Calculated properties

At the DFT-r2SCAN level, an Al–Al defect pair (Al(Si)–Al(Si)) in diamond cubic elemental silicon (net spin 0 μB at charge 0 and 1 μB at charge -1) shows a generalized coordinate change ΔQ, charge states 0/-1 of 1.20 amu^½ Å and a maximum ionic displacement between the 0 and -1 charge states of 0.12 angstrom. At the DFT-HSE06 level, Be on Ga's site next to a vacancy of As in zinc-blende GaAs (space group F-43m) (net spin 1 μB at charge -1 and 0 μB at charge -2) (remark: one charge is never the lowest (negative U); the pair isn't bound at some charges) shows a generalized coordinate change ΔQ, charge states -1/-2 of 8.26 amu^½ Å and a maximum ionic displacement between the -1 and -2 charge states of 0.71 angstrom. At the DFT-HSE06 level, a N antisite on the B site (N(B)) in cubic boron nitride (net spin 0 μB at charge +2 and 1 μB at charge +1) shows a generalized coordinate change ΔQ, charge states +2/+1 of 1.70 amu^½ Å and a maximum ionic displacement between the +2 and +1 charge states of 0.30 angstrom. At the DFT-HSE06 level, an O monovacancy near the interface of Al₂O₃-capped, As-terminated In₀.₅Ga₀.₅As(001) (3.6 Å into the amorphous Al2O3 from interface 2, the lower As-terminated (001) face of In0.5Ga0.5As against Al2O3, at a site bonded to 3 Al) (remark: one site in one model; one charge is only metastable; the glass itself may hold the carrier; includes a wider rearrangement of the stack; not converged with the cell's size; a lower structure may be missing; this method missed its lab check; includes rebonding) shows an offset ΔQ of the potential energy minima in the configuration coordinate diagram, +2/0 of 16.3 amu^½ Å. According to DFT-r2SCAN, a B–P defect pair (B(Si)–P(Si)) in quartz (silicon dioxide) (space group P3₂21) (net spin 1 μB at charge -1 and 0 μB at charge -2, in a metastable form at charge -2) (remark: one charge is never the lowest (negative U); the pair isn't bound at some charges) has a generalized coordinate change ΔQ, charge states -1/-2 of 4.02 amu^½ Å and a maximum ionic displacement between the -1 and -2 charge states of 0.56 angstrom. At the DFT-HSE06 level, a Ti vacancy defect (Vac(Ti)) in rutile titania (space group P4₂/mnm) (net spin 1 μB at charge -3 and 0 μB at charge -4) (remark: one charge is never the lowest (negative U); an unsure charge correction; depends on the cell's size) shows a generalized coordinate change ΔQ, charge states -3/-4 of 3.26 amu^½ Å and a maximum ionic displacement between the -3 and -4 charge states of 0.24 angstrom. At the DD-r2SCAN level, a Ga–vacancy defect pair (Ga(Si)–Vac(Ge)) in zinc blende Si₀.₅Ge₀.₅ (an ordered alloy, net spin 0 μB at charge +1 and 1 μB at charge 0) (remark: the same atoms are lower as another defect) shows a generalized coordinate change ΔQ, charge states +1/0 of 3.24 amu^½ Å and a maximum ionic displacement between the +1 and 0 charge states of 0.26 angstrom. At the DFT-HSE06 level, Co substituting for Al (Co(Al)) in rhombohedral lanthanum aluminum oxide (space group R3̄c) (net spin 3 μB at charge -1 and 2 μB at charge -2) shows a generalized coordinate change ΔQ, charge states -1/-2 of 2.26 amu^½ Å and a maximum ionic displacement between the -1 and -2 charge states of 0.08 angstrom. According to HISS, Os substituting for Al (Os(Al)) in wurtzite aluminium nitride (net spin 3 μB at charge -2 and 2 μB at charge -3) has a generalized coordinate change ΔQ, charge states -2/-3 of 3.93 amu^½ Å and a maximum ionic displacement between the -2 and -3 charge states of 0.26 angstrom. According to HISS, a Si–H defect pair (Si(N)–Hᵢ) in β-trisilicon tetranitride (on the N site with 3 Si neighbours at a mean 1.74 Å, net spin 1 μB at charge -1 and 0 μB at charge -2, in a metastable form at charge -2) (remark: one charge is never the lowest (negative U); the pair isn't bound at some charges) has a generalized coordinate change ΔQ, charge states -1/-2 of 2.49 amu^½ Å and a maximum ionic displacement between the -1 and -2 charge states of 0.41 angstrom. According to DFT-HSE06, an N vacancy near the interface of Si3N4 on the polar faces of GaN (2.2 Å into the amorphous Si3N4 from interface 2, the N face, (000-1), of GaN against Si3N4, at a site bonded to 3 Si) (remark: one site in one model; a nearby site is lower; a lower state of another sort isn't counted; its rebonding leaves an atom further out short of a bond; not converged with the cell's size; this method missed its lab check; includes rebonding) has an offset ΔQ of the potential energy minima in the configuration coordinate diagram, +3/+1 of 5.8 amu^½ Å. At the DD-r2SCAN level, a Mn–S defect pair (Mn(Ga)–S(N)) in wurtzite gallium(III) nitride (space group P6₃mc) (net spin 4 μB at charge +1 and 5 μB at charge 0, in a metastable form at charge +1) shows a generalized coordinate change ΔQ, charge states +1/0 of 1.55 amu^½ Å and a maximum ionic displacement between the +1 and 0 charge states of 0.17 angstrom. At the DFT-HSE06 level, Co substituting for Al (Co(Al)) in alpha-aluminium oxide (space group R3̄c) (net spin 0 μB at charge 0 and 1 μB at charge -1, in a metastable form at charge -1) (remark: a lower electronic state was found) shows a generalized coordinate change ΔQ, charge states 0/-1 of 1.41 amu^½ Å and a maximum ionic displacement between the 0 and -1 charge states of 0.13 angstrom. At the DFT-HSE06 level, Pt substituting for Zr (Pt(Zr)) in monoclinic zirconium oxide (space group P2₁/c) (net spin 0 μB at charge -2 and 1 μB at charge -3) (remark: one charge is never the lowest (negative U)) shows a generalized coordinate change ΔQ, charge states -2/-3 of 2.53 amu^½ Å and a maximum ionic displacement between the -2 and -3 charge states of 0.31 angstrom. At the DFT-r2SCAN level, a Mg–Si defect pair (Mg(Si)–Si(C)) in 4H-carborundum (on the hexagonal site of Si and the quasi-cubic site of C, net spin 2 μB at charge +2 and 1 μB at charge +1, in a metastable form at charge +2) (remark: it has rearranged away from the named sites; one charge is never the lowest (negative U)) shows a generalized coordinate change ΔQ, charge states +2/+1 of 2.39 amu^½ Å and a maximum ionic displacement between the +2 and +1 charge states of 0.33 angstrom. According to DFT-r2SCAN, an As–C defect pair (As(Ge)–C(Ge)) in germanium-I (net spin 1 μB at charge 0 and 0 μB at charge -1) (remark: the pair isn't bound at some charges) has a generalized coordinate change ΔQ, charge states 0/-1 of 1.34 amu^½ Å and a maximum ionic displacement between the 0 and -1 charge states of 0.17 angstrom. According to HISS, Al substituting for Ge (Al(Ge)) in rutile germanium oxide (net spin 1 μB at charge 0 and 0 μB at charge -1) has a generalized coordinate change ΔQ, charge states 0/-1 of 2.41 amu^½ Å and a maximum ionic displacement between the 0 and -1 charge states of 0.20 angstrom. At the HISS level, Au substituting for Sn (Au(Sn)) in cassiterite (stannic oxide) (net spin 0 μB at charge +1 and 1 μB at charge 0) shows a generalized coordinate change ΔQ, charge states +1/0 of 1.80 amu^½ Å and a maximum ionic displacement between the +1 and 0 charge states of 0.21 angstrom. According to DFT-HSE06, N_i point defect near the SiO₂-on-Si₃N₄ interface (1.7 Å into the amorphous SiO2 from interface 1, bonded to 3 Si at charge +1, bonded to 2 Si at charge -3) (remark: one site in one model; a metastable level; includes a wider rearrangement of the stack; the defect moves or rebonds away from this site; not converged with the cell's size; its depth differs with its charge; this method missed its lab check; includes rebonding) has an offset ΔQ of the potential energy minima in the configuration coordinate diagram, -1/-2 of 12.1 amu^½ Å. According to DFT-HSE06, oxygen interstitial close to the amorphous HfO₂/amorphous InGa₃Zn₂O₈ interface (0.7 Å into the amorphous HfO2 from interface 1, bonded to 2 O at charge +2, bonded to 2 Hf + 2 Zn at charge -2) (remark: one site in one model; includes a wider rearrangement of the stack; not converged with the cell's size; this method missed its lab check; includes rebonding) has an offset ΔQ of the potential energy minima in the configuration coordinate diagram, 0/-2 of 16.3 amu^½ Å.